Calculated properties

RaPbSeO<sub>6</sub> [P312] was studied in r²SCAN+rVV10, where its mean electron mass equals 0.40 electron masses.